{"compound": "bare monoclinic HfO2(-111) slab", "system": "one impact of a neutral 35 eV Ar atom, θ = 0°, aim point 0.1 Å from the topmost Hf atom, impact parameters 1.69 Å to O at the top and 0.10 Å to Hf at 0.9 Å below the top, T = 0 K", "method": "r2SCAN molecular dynamics", "remark": "not checked against measurements; the total energy wasn't well conserved; one trajectory, not a mean", "kinetic energy of the reflected Ar [eV]": 15.52, "share of its energy that the reflected Ar keeps [%]": 44.3}